DFT results

HISS run on O vacancy with added Cl near the interface of orthorhombic HfO2(100) on amorphous SiO2, in o-HfO2, 0.3 Å away from interface 1 (remark: one site in one model; includes a wider rearrangement of the stack; the same calculation in HSE06 missed its lab check) finished: position of the +1/-1 level above the valence-band top of orthorhombic HfO2 = 5.17 eV
HSE run on O vacancy near the interface of orthorhombic HfO2(100) on amorphous Al2O3, 2.8 Å into orthorhombic HfO2 from interface 2, site bonded to 4 Hf (remark: one site in one model; a metastable level; this method missed its lab check) finished: position of the +1/0 level above the valence-band top of orthorhombic HfO2 = 3.71 eV, EC − ε(+1/0) for orthorhombic HfO2 = 2.32 eV, Fermi level above the amorphous Al2O3 VBM at which charge states +1 and 0 have equal formation energy = 3.18 eV, E_CBM(a-Al2O3) − ε(+1/0) = 2.25 eV